r2SCAN+rVV10 predicts that Y₅CoSb₂ in Pnma has an absolute local spin moment on Co including SOC of 1.07 μB.
DFT (r2SCAN) gives Ti₅CoSb₃ in P6₃/mcm (remark: With all its spins parallel, the crystal lies 4.5 meV per spin above this order in r2SCAN, which is far less than in the model. So its spins don't follow the model, and none of these values can be relied on) a Neel temperature of 167 K and a Weiss temperature of -85 K.
DFT (r2SCAN) gives Au-197 Moessbauer spectrometry of Sc₄Au₂O in I4/mmm a quadrupole splitting ΔE_Q of Au of 2.92 mm/s, an electric field gradient V_zz at Au of 27.5 ×10²¹ V/m² and a gold electric field gradient (EFG) asymmetry parameter of 0.00.
DFT (r2SCAN) predicts that the 197Au Mössbauer spectrum of LaIrAuGa2 in P4/nmm has a quadrupole splitting ΔE_Q of Au of 0.14 mm/s, an electric field gradient V_zz at Au of 1.28 ×10²¹ V/m² and a gold electric field gradient (EFG) asymmetry parameter of 0.00.
r2SCAN+rVV10 with HSE06 band edges gives the point defect Mg_Ba in BaMgBiF in P4/nmm (under the most favorable growth conditions for the defect) a midgap formation energy of 1.33 eV.
DFT (r2SCAN) gives La₂Rh₄GeP₃ in P4̄m2 a universal anisotropy of 0.79.
r2SCAN with spin–orbit coupling predicts that valence-band holes in high-BaSi₂O₅ (remark: The holes are so heavy that they may hop rather than move in bands, which the calculation assumes) has a maximum power factor per unit relaxation time (PF/τ) at 300 K of 2.8 ×10¹⁰ W/(m K² s) and a maximum power factor per unit relaxation time (PF/τ) at 600 K of 4.6 ×10¹⁰ W/(m K² s).
DFT (r2SCAN) gives Ir-193 Moessbauer spectrometry of CaLaIrCu in Amm2 a quadrupole splitting ΔE_Q of Ir of -4.98 mm/s, an electric field gradient V_zz at Ir of -32.3 ×10²¹ V/m² and an iridium electric field gradient (EFG) asymmetry parameter of 0.03.